Computed values

At the HSE06 level, the point defect N$_\text{O}$ in BrHOSr (space group C2/m) (1 out of 8) (remark: doubtful) shows a calculated widest gap in the density of states around E$_{F}$ of 2.716 eV.